First-principles data

When antiperovskite tetracobalt nitride (+1% [001] uniaxial strain) is calculated with PBEsol+DMFT, the largest persistent d-electron local moment in the paramagnet is 1.708 μ_B and the maximum short-time (τ = 0) d-shell moment is 1.909 μ_B.

We ran r²SCAN+rVV10 on SnCu4Pt3 in No. 12 (lattice parameters set to Pt3Pd4Sn values) and found that its D(E) averaged from about 0.2 eV below to about 0.2 eV above EF is 0.334 states/eV per atom.

We ran DFT (PBEsol) on ScZr4TiSn4 in P4/m and found that its single-crystal elastic constant C33 is 155.8 GPa, its single-crystal elastic constant C44 is 86.10 GPa, its isotropic Poisson ratio (VRH) is 0.260, its longitudinal acoustic velocity (polycrystalline average) is 5.201 km s⁻¹, its S-wave velocity of the polycrystalline material is 2.964 km s⁻¹ and its Debye temperature ΘD from the average sound velocity is 350.9 K.

When BaAu2Si in P63/mmc is calculated with DFT (r2SCAN), the enthalpy of formation is -0.49 eV per atom.

We ran DFT (r2SCAN) on Tl5Ir2Ba in No. 71 and found that its atomic volume is 26.2 Å³/atom.

We ran hybrid DFT (HSE06) on AlMg2SbN4 in No. 31 (+1.5% [001] uniaxial strain) and found that its maximum distance from Mg to its first-shell neighbors is 2.124 Å and its mean transverse strain ε_trans is -0.321 %.

We ran DFT (r2SCAN) on GeTiO3 in No. 87 and found that its enthalpy of formation is -2.41 eV per atom.

When MnIr3O8 in R-3m (+2% uniaxial strain along [11-20], other dimensions held) is calculated with MS-B86bl, the net spin moment is 0.19 μ_B/atom.

When SnHf2SiO8 in No. 35 is calculated with DFT (PBEsol), the hole eff. mass (directional harmonic avg.) is 1.927 m₀.

When Pt9MnHf2 in No. 123 is calculated with SevenNet-l3i5 (machine-learned potential), the atomic volume is 16.2 Å³/atom.

We ran HSEsol on niobium monosulfide in No. 187 (biaxially strained by +2% in the (10-10) plane, cell otherwise fixed) and found that its D(E) averaged from about 0.2 eV below to about 0.2 eV above EF is 0.526 states/eV per atom, its Fermi velocity averaged over the Fermi surface is 6.755 10⁵ m/s, its ΔE vs. the undeformed cell is 18.77 meV/atom and its average in-plane stress (tensile positive) is 9.586 GPa.

We ran DFT (LDA) on In2Ni4Ir2C in No. 123 and found that its atomic volume is 12.4 Å³/atom.

In the lab, unstrained Ti4AlN3 (P63/mmc) shows a band gap of 0 eV (a metal, no gap). When Ti4AlN3 in P63/mmc (+5.4% shear strain between [1-100] and [11-20]) is calculated with DFT (LDA), the calculated bandgap is 0.00 eV.

We ran SevenNet-l3i5 (machine-learned potential) on Ge3S4Te2 in No. 12 (remark: doubtful: it includes the strain energy of another functional's geometry) and found that its enthalpy of formation is -0.10 eV per atom.

We ran PET-OMat-S (machine-learned potential) on In2Pu in No. 65 (biaxially strained by +2.25% in the (100) plane) (remark: not the ground state) and found that its ΔE vs. the undeformed cell is 4.909 meV/atom and its average in-plane stress (tensile positive) is 1.311 GPa.

When Ta2VScO8 in No. 3 is calculated with mBEEF, the net spin moment is 0.17 μ_B/atom.

When BiGaS in No. 12 (biaxially strained by +1% in the (100) plane) is calculated with HSE06+D3, the calculated bandgap is 0.79 eV.

We ran DFT (PBEsol) on Ni2Pd2CoFe5 in No. 123 (biaxially strained by -2% in the (001) plane) and found that its net spin moment is 1.68 μ_B/atom.

We ran DFT (r2SCAN) on Pd3Fe5Cr2 in No. 10 (remark: doubtful) and found that its atomic volume is 13.4 Å³/atom.

We ran DFT (PBEsol) on Hg3ZnSTe3 in R3m and found that its enthalpy of formation is -0.21 eV per atom.

When ZrSiC2 in P3m1 (+2% biaxial strain in the (0001) plane) is calculated with DFT (PBEsol), the ΔE vs. the undeformed cell is 9.324 meV/atom and the average in-plane stress (tensile positive) is 5.743 GPa.

When CuFeAg2P2O8 in No. 81 is calculated with PBEsol+DMFT, the largest persistent d-electron local moment in the paramagnet is 3.827 μ_B and the maximum short-time (τ = 0) d-shell moment is 3.852 μ_B.

When In4AuAgLa2 in No. 38 is calculated with r²SCAN+rVV10+SOC, the atomic volume is 24.4 Å³/atom.

When Mo3ZrS5Te3 in No. 156 is calculated with DFT (LDA) (remark: doubtful: it includes the strain energy of another functional's geometry), the enthalpy of formation is -0.91 eV per atom.

When Al3O in No. 182 is calculated with DFT (r2SCAN), the atomic volume is 13.2 Å³/atom.

Experimentally, LaGaO3 (orthorhombic perovskite, Pnma) has a band gap of 4.4 eV. When rhombohedral lanthanum gallate in No. 167 is calculated with SCAN0, the calculated bandgap is 6.67 eV.

When Mg2CdTi in No. 123 is calculated with vdW-DF, the D(E) averaged from about 0.2 eV below to about 0.2 eV above EF is 1.109 states/eV per atom and the Fermi velocity averaged over the Fermi surface is 2.798 10⁵ m/s.

When TlMoF6 in No. 225 is calculated with LAK, the calculated bandgap is 0.00 eV.

When FeCrH in No. 51 (biaxially strained by +1.5% in the (100) plane) is calculated with PET-MAD-S 1.6 (machine-learned potential), the ΔE vs. the undeformed cell is 4.767 meV/atom and the average in-plane stress (tensile positive) is 6.527 GPa.

We ran DFT (PBEsol) on AlCo2Si in No. 225 (↑↓↑↓ spin stacking of (111) planes) and found that its atomic volume is 10.7 Å³/atom.

We ran DFT (PBEsol) on W2ZrHfSi4 in No. 47 and found that its enthalpy of formation is -0.21 eV per atom.

We ran SevenNet-l3i5+D3(BJ) (machine-learned potential) on Al2GaScO6 in No. 164 and found that its atomic volume is 10.1 Å³/atom.